- HCOOH* → HCO* + OH* on CO/Rh(211) (CO precoverage = 9.4 nm⁻²), in-plane cell area 1.07 nm²: rev-vdW-DF2 (remark: not checked against measurements) reaction energy for separately adsorbed reactants and products 0.46 eV
- GeO2 (amorphous), reaction Ge-O + NH3 → Ge-NH2 + H-O of one molecule with one Ge-O bond, at a typical bond (1.76 Å): attacked Ge neighbours O 1.74, O 1.75, O 1.76, O 1.77 Å, leaving O to 2 Ge at 126° to the bond: PBE0-D3(BJ) on r2SCAN+rVV10 geometries (remark: the same calculation in r2SCAN+rVV10 missed its lab check on reaction energies; a learned potential made the glass; other bonds change too; the attacked bond doesn't fully break) reaction energy relative to the gas-phase molecule and the pristine glass (negative = exothermic) 0.27 eV
- surface step Al(N(CH3)2)2(a) → Al(N(CH3)2)(a) + N(CH3)2(a) over the Al-terminated (100) surface of NiAl: rev-vdW-DF2 (remark: this method puts whole depositions too far uphill) reaction energy for separately adsorbed reactants and products -0.15 eV
- bare monoclinic ZrO2(-111), reaction SiCl3* → SiCl2* + Cl* (further dissociation; following Si2Cl6 → SiCl3* + SiCl3*; the grafted Si is bonded to one O of the surface; SiCl3 = trichlorosilyl), A = 1.33 nm² per surface cell: HSE06-D3(BJ)//r2SCAN+rVV10 (remark: not checked against measurements) energy change of the reaction -0.25 eV, reaction energy for forming the product at the most favourable site found -0.46 eV